With r²SCAN, we obtain for LaY2GaO6 (P3m1) a calculated band gap of 2.45 eV.